With r²SCAN+rVV10 on a learned potential's paths, we obtain for Te diffusion via vacancies in BiSb3Te6 (R-3m, No. 166) (ion charge: -2, path: the easiest) a migration barrier Em of 1.00 eV. Calculations on Mn migration by the interstitial mechanism in TiMnRhSi (F-43m) (path: the easiest) with r²SCAN on a learned potential's paths yield a migration barrier Em of 0.63 eV. With HSE06, we obtain for Si(i) diffusion in zinc-blende GaSb (charge state 0) a migration barrier for 3D percolation of 0.49 eV. With r²SCAN on a learned potential's paths, we obtain for N diffusion via vacancies in InAlN2 (Pna21, No. 33) (ion charge: -3, path: the easiest) a migration barrier Em of 1.81 eV. Calculations on Zr diffusion via vacancies in Zr11Os4 (Fm-3m, No. 225) (path: the easiest) with r²SCAN on a learned potential's paths yield a migration barrier Em of 1.09 eV. With r²SCAN, we obtain for B migration by the interstitial mechanism in SnO2 (P42/mnm) (rutile, charge +3) an E_mig along [0 0 1] of 0.98 eV and an upper-bound estimate of the three-dimensional migration energy barrier of 2.32 eV. Calculations on Na(i) diffusion in α-quartz GeO2 (charge state +1) with HSE06 (remark: 1 of the search's elastic bands or relaxations gave no result, which could hide a lower path; this method missed its lab check) yield a migration energy Em parallel to [0 0 1] of 0.08 eV. With r²SCAN, we obtain for Va(Ga)-mediated La(Ga) diffusion in zinc-blende GaP (charge state -3) (remark: The r2SCAN search in 216 sites also met a path whose top is at only about 2.2 eV) a migration barrier for 3D percolation of 2.84 eV. Calculations on Na(i) diffusion in hexagonal BN (charge state +1) with r²SCAN (remark: this method missed its lab check) yield a (0 0 1) in-plane migration barrier of 0.36 eV. With HSE06 on a learned potential's paths, we obtain for Mg migration by the interstitial mechanism in MgCdTe2 (Pmc21) (charge: 2, path: the easiest) a migration barrier Em of 0.43 eV. Calculations on H(i) diffusion in bixbyite Y2O3 (charge state -1) with HSE06 (remark: The lowest form's or the saddle's largest moves, in the smaller cell and then in HSE06, add up to over 0.8 Å, so HSE06's value is less sure) yield a migration barrier for 3D percolation of 1.61 eV. With r²SCAN, we obtain for Si(i) diffusion in rutile TiO2 (charge state +4) an E_mig along [0 0 1] of 0.25 eV and an upper-bound estimate of the three-dimensional migration energy barrier of 1.72 eV. Calculations on Va(La)-mediated Si(La) diffusion in hexagonal La2O3 (charge state -2) with r²SCAN (remark: The lowest form's or the saddle's largest moves, in the smaller cell and then in HSE06, add up to over 0.8 Å, so HSE06's value is less sure) yield an energy barrier for migration within the (0 0 1) plane of 2.25 eV, a highest saddle-point energy for solute jumps of 2.25 eV and an upper-bound estimate of the three-dimensional migration energy barrier of 3.31 eV. Calculations on O(i) diffusion in ordered zinc-blende SiGe (charge state 0) with RPA+ on r²SCAN's orbitals (remark: The final single points moved r2SCAN's barrier by -0.16 eV, so it depends on the k-points, or on which electronic state a run finds; r2SCAN's own value at that k-point differs by 0.38 eV from that with the cell's usual sampling, so the defect's levels disperse or its state differs) yield a migration energy Em for 3D transport of 2.23 eV. With r²SCAN+rVV10 on a learned potential's paths, we obtain for Ge diffusion via vacancies in hexagonal GeSb4Te7 (P-3m1, No. 164) (ion charge: 2, path: the easiest) a migration barrier Em of 1.63 eV. With r²SCAN on a learned potential's paths, we obtain for Al diffusion via vacancies in WAl5 (P6322, No. 182) (path: the easiest) a migration barrier Em of 0.63 eV.